formula  symmetry  case  functional  remark  result
ordered NbAs$_{0.5}$P$_{0.5}$  Imm2, orthorhombic  -  DFT (PBEsol)  -  mean density of states in a window of roughly ±0.4 eV centred on E$_{F}$ 0.275 states/eV per atom
gold  Fm$\bar{3}$m, cubic  neutral H in an interstitial position, calculated in a cell of 27 atoms  DFT (PBEsol)  doubtful  mean density of states in a window of roughly ±0.4 eV centred on E$_{F}$ 0.303 states/eV per atom
Pd  Fm-3m  -  LDA (VWN)  -  mean density of states in a window of roughly ±0.4 eV centred on E$_{F}$ 1.806 states/eV per atom
silicon monophosphide  -  neutral Si on the P site (site 3 of 3) in a sheet, calculated in a cell of 36 atoms  DFT (PBEsol)  doubtful  E$_{vac}$ − E$_{CBM}$ 5.11 eV
Hf$_{2}$Pd  I4/mmm, tetragonal  (1 1 0) facet, 6.9 Å slab  DFT (PBE)  doubtful: it includes the strain energy of another functional's geometry  E$_{surf}$ 1.93 J m-2
PdNiGe$_{2}$  Pmc2$_{1}$, orthorhombic  -  r2SCAN meta-GGA  -  mean density of states in a window of roughly ±0.2 eV centred on E$_{F}$ 0.240 states/eV per atom
La$_{3}$Si$_{2}$  P4/mbm, tetragonal  As replacing Si, site fraction 1/12  DFT (PBEsol)  -  mean density of states in a window of roughly ±0.4 eV centred on E$_{F}$ 0.983 states/eV per atom
AlCu$_{2}$GaO$_{4}$  P$\bar{3}$m1, trigonal  neutral Ga-site vacancy, calculated in a cell of 32 atoms  PBE+U  -  net spin magnetization integrated over the cell 3 μB; largest atomic spin magnetic moment 0.252 μB